rev-vdW-DF2 gives a 5-atom Cu cluster on hydroxylated monoclinic HfO2(-111), with 2.3 terminal OH and 2.3 bridging OH per nm² (unreacted with the surface) (remark: the same calculation in r2SCAN+rVV10 missed its lab check; the flat form isn't level) an energy of the heaped or upright form less the flat-lying form of 0.19 eV.

PBE0-D3(BJ)//ωB97X-D3(BJ) predicts that the gas-phase protolysis Al(CH3)3 + CH3OH → Al(CH3O)(CH3)2 + CH4 has an enthalpy of reaction at 298 K of -139.8 kJ/mol.